Calculated properties

| Formula | Space group | System | Theory | Remark | Result |
|---|---|---|---|---|---|
| rutile VO2 | P42/mnm | (100) surface, 11.3 Å film | PBEsol | - | density of states within about 0.2 eV of the Fermi energy 0.641 states/eV per atom |
| ordered FeS<sub>0.5</sub>Se<sub>0.5</sub> | P4mm, tetragonal | - | LDA | - | density of states within about 0.2 eV of the Fermi energy 0.637 states/eV per atom; mean magnitude of the group velocity on the Fermi surface 2.758 10⁵ m/s |
| NbSiC<sub>2</sub>(11-20) surface | P6<sub>3</sub>mc, hexagonal | 4.8 Å film | LDA | doubtful: the average over energy may be far from the value at the Fermi level itself, and can even change the other way | density of states within about 0.2 eV of the Fermi energy 0.223 states/eV per atom |
| Hf<sub>2</sub>SSe<sub>2</sub>Te | Pm, monoclinic | - | PBE+D3(BJ) | doubtful | density of states within about 0.2 eV of the Fermi energy 0.099 states/eV per atom |
| MnMgGe(1 0 0) surface | P4/nmm, tetragonal | 9.7 Å film | r2SCAN | - | density of states within about 0.2 eV of the Fermi energy 0.438 states/eV per atom; spin polarisation near the Fermi level -9.37 %; maximum site-projected spin moment 3.657 μ_B |
| tetragonal LaC<sub>2</sub>(1 1 0) surface | I4/mmm, tetragonal | 8.4 Å film | PBE | - | density of states within about 0.2 eV of the Fermi energy 0.343 states/eV per atom |
| AuO<sub>2</sub> | - | slab cut parallel to the (001) plane, about 7 Å thick, with Ag for the outermost Au | revPBE | - | density of states within about 0.2 eV of the Fermi energy 1.643 states/eV per atom |
| tetragonal CrB | I41/amd | - | PBEsol | - | density of states within about 0.2 eV of the Fermi energy 0.521 states/eV per atom |
| NiPtTe<sub>2</sub>(10-10) surface | P-3m1, trigonal | 3.6 Å film | optB88-vdW | - | density of states within about 0.2 eV of the Fermi energy 0.508 states/eV per atom |
| corundum-type Ti<sub>2</sub>O<sub>3</sub> | - | - | PBEsol | doubtful | density of states within about 0.2 eV of the Fermi energy 0.409 states/eV per atom |
| B2 RuAl(1 1 0) surface | - | 10.5 Å film | LDA | - | density of states within about 0.2 eV of the Fermi energy 0.932 states/eV per atom |
| Al2Cu | C2/m | - | LDA (VWN) | - | density of states within about 0.2 eV of the Fermi energy 0.298 states/eV per atom |